{"formula": "elementary step SiClCH₃* + * → SiCH₃* + Cl* on Ir(111)", "xc": "optB88-vdW//rev-vdW-DF2", "remark": "the same calculation in rev-vdW-DF2 missed its lab check", "forward activation barrier from the adsorbed reactant [eV]": 0.15}
{"formula": "SiF₃N(CH₃)₂(ads) → N(CH₃)₂(ads) + SiF₃(ads) on mixed-terminated (Co/Si) CoSi(100)", "xc": "rev-vdW-DF2", "remark": "this method missed its lab check; the saddle is mainly another motion than the bond's breaking", "forward activation barrier from the adsorbed reactant [eV]": 0.53, "saddle-point energy with respect to the gaseous reactant [eV]": -0.37}
{"formula": "CCHCHCHCCHCHC* → CCHCHCHC* + CHCHC* on Rh(111)", "xc": "RPBE//rev-vdW-DF2", "forward activation barrier from the adsorbed reactant [eV]": 1.23}
{"formula": "the reaction AlHF2* → AlF2* + H* on Ru(0001)", "xc": "optB88-vdW//rev-vdW-DF2", "remark": "the same calculation in rev-vdW-DF2 missed its lab check", "forward activation barrier from the adsorbed reactant [eV]": 0.08, "saddle-point energy with respect to the gaseous reactant [eV]": -2.27}
{"formula": "scission of CH₃I* into CH₃* and I* on the (100) face of the δ phase of Ni₂Si terminated by Ni (axes b < a < c)", "xc": "r2SCAN+rVV10//rev-vdW-DF2", "remark": "the same calculation in rev-vdW-DF2 missed its lab check", "forward activation barrier from the adsorbed reactant [eV]": 0.53, "saddle-point energy with respect to the gaseous reactant [eV]": -0.78}
{"formula": "elementary step CH₃CHCH₂* + * → CH₃CHCH* + H* on Co(0001)", "xc": "r2SCAN+rVV10//rev-vdW-DF2", "remark": "the same calculation in rev-vdW-DF2 missed its lab check", "forward activation barrier from the adsorbed reactant [eV]": 0.68, "saddle-point energy with respect to the gaseous reactant [eV]": -0.66}
{"formula": "transfer of CH₂ from adsorbed W(CH₂) to the W(110) surface, leaving a W adatom", "xc": "optB88-vdW//rev-vdW-DF2", "remark": "the same calculation in rev-vdW-DF2 missed its lab check", "forward activation barrier from the adsorbed reactant [eV]": 0.21}
{"formula": "H atom transfer from adsorbed SiHN(CH₃)₂ to the Si-terminated TaSi₂(101̄2) surface, leaving SiN(CH₃)₂*", "xc": "optB88-vdW//rev-vdW-DF2", "remark": "the same calculation in rev-vdW-DF2 missed its lab check", "forward activation barrier from the adsorbed reactant [eV]": 0.22}
{"formula": "decomposition of SiHCl₃* into SiHCl₂* and Cl* over Si/Ti-terminated TiSi₂(131) in the C54 phase (lattice constants ordered a < b < c)", "xc": "optB88-vdW//rev-vdW-DF2", "remark": "the same calculation in rev-vdW-DF2 missed its lab check", "forward activation barrier from the adsorbed reactant [eV]": 0.20, "saddle-point energy with respect to the gaseous reactant [eV]": -0.83}
{"formula": "the reaction CHNH* → CH* + NH* on Si-terminated IrSi(011) (axes b < a < c)", "xc": "r2SCAN+rVV10//rev-vdW-DF2", "remark": "the same calculation in rev-vdW-DF2 missed its lab check", "forward activation barrier from the adsorbed reactant [eV]": 1.84}
{"formula": "elementary step SiCH₃* + * → CH₃* + Si* on Mo(110)", "xc": "RPBE//rev-vdW-DF2", "forward activation barrier from the adsorbed reactant [eV]": 1.48}
{"formula": "elementary step CH₃NHC* + * → CH₃NC* + H* on Cu(111)", "xc": "r2SCAN+rVV10//rev-vdW-DF2", "remark": "the same calculation in rev-vdW-DF2 missed its lab check", "forward activation barrier from the adsorbed reactant [eV]": 1.43}
{"formula": "reaction Mo((CH3)3CNH)((CH3)3CN)(NH)* → Mo((CH3)3CN)(NH)* + (CH3)3CNH* on Mo/N-terminated β-Mo2N(001)", "xc": "rev-vdW-DF2", "remark": "this method missed its lab check; the program warned about an electronic state", "forward activation barrier from the adsorbed reactant [eV]": 0.56}
{"formula": "the reaction RuCl(CO)* → Ru(CO)* + Cl* on Ru/Si-terminated CsCl-type RuSi(110)", "xc": "rev-vdW-DF2", "remark": "this method missed its lab check", "forward activation barrier from the adsorbed reactant [eV]": 0.89}
{"formula": "the reaction cyclo[CH(O)CHCHCHCH]* → CHCHCHCHCHO* on Ni(111)", "xc": "r2SCAN+rVV10//rev-vdW-DF2", "remark": "the same calculation in rev-vdW-DF2 missed its lab check", "forward activation barrier from the adsorbed reactant [eV]": 0.51}
{"formula": "AlH(CH₃)₂Br* → AlH(CH₃)Br* + CH₃* on Al-terminated Al₃Ti(110)", "xc": "optB88-vdW//rev-vdW-DF2", "remark": "the same calculation in rev-vdW-DF2 missed its lab check; the saddle is mainly another motion than the bond's breaking", "forward activation barrier from the adsorbed reactant [eV]": 0.27}
{"formula": "the reaction CHOH* → COH* + H* on N/Ti-terminated TiN(100)", "xc": "r2SCAN+rVV10//rev-vdW-DF2", "remark": "the same calculation in rev-vdW-DF2 missed its lab check", "forward activation barrier from the adsorbed reactant [eV]": 1.29}
{"formula": "reaction C2H6* → 2 CH3* on Si-terminated hexagonal MoSi2(10-11)", "xc": "optB88-vdW//rev-vdW-DF2", "remark": "the same calculation in rev-vdW-DF2 missed its lab check; only an estimate, as no saddle converged", "forward activation barrier from the adsorbed reactant [eV]": 2.40, "saddle-point energy with respect to the gaseous reactant [eV]": 2.09}
{"formula": "AlH(CH₃)F* → Al(CH₃)F* + H* step on the Al-terminated γ-TiAl(110) slab", "xc": "r2SCAN+rVV10//rev-vdW-DF2", "remark": "the same calculation in rev-vdW-DF2 missed its lab check; the slab's lower magnetic state isn't used", "forward activation barrier from the adsorbed reactant [eV]": 0.01, "saddle-point energy with respect to the gaseous reactant [eV]": -2.12}
{"formula": "HCHO(ads) → HCO(ads) + H(ads) on Si-terminated RhSi(011) (MnP type, axes b < a < c)", "xc": "rev-vdW-DF2", "remark": "this method missed its lab check", "forward activation barrier from the adsorbed reactant [eV]": 0.93, "saddle-point energy with respect to the gaseous reactant [eV]": -0.70}
{"formula": "the reaction Ir(C2H4)2(Cp)* → Ir(C2H4)(Cp)* + C2H4* on Al/Ir-terminated IrAl(110)", "xc": "r2SCAN+rVV10//rev-vdW-DF2", "remark": "the same calculation in rev-vdW-DF2 missed its lab check; only an estimate, as no saddle converged", "forward activation barrier from the adsorbed reactant [eV]": 2.11, "saddle-point energy with respect to the gaseous reactant [eV]": 1.27}
{"formula": "reaction AlCpCl2* → AlCl2* + (Cp)* on Al-terminated θ-CuAl2(001)", "xc": "rev-vdW-DF2", "remark": "this method missed its lab check", "forward activation barrier from the adsorbed reactant [eV]": 0.37, "saddle-point energy with respect to the gaseous reactant [eV]": -1.38}
{"formula": "surface reaction CH₃C(C)CH_ads → CH₃CCH_ads + C_ads at the Al/Sc-terminated (111) surface of Al₃Sc", "xc": "r2SCAN+rVV10//rev-vdW-DF2", "remark": "the same calculation in rev-vdW-DF2 missed its lab check", "forward activation barrier from the adsorbed reactant [eV]": 1.42}
{"formula": "the reaction CH2N* → HCN* + H* on Si-terminated PtSi(011) (axes b < a < c)", "xc": "r2SCAN+rVV10//rev-vdW-DF2", "remark": "the same calculation in rev-vdW-DF2 missed its lab check", "forward activation barrier from the adsorbed reactant [eV]": 1.09}